Simulation summary

With DFT (r2SCAN), we obtain for an In atom (bonded to 6 O; 3.93 Å from the defect) at an O vacancy holding two H (charge 0; as two H on metals; the missing O was bonded to 2 In and 2 Zn; nearest metals Zn at 2.1 Å, In at 2.3 Å, In at 2.5 Å, In at 3.0 Å and Zn at 3.3 Å) in non-crystalline In-Zn oxide of metal composition In:Zn = 2:1 (remark: such values missed their lab check, which had only other elements; a learned potential made the glass; includes a lasting rearrangement of the glass) a C_Q(¹¹⁵In) of 136 MHz and an electric field gradient asymmetry parameter of 0.84.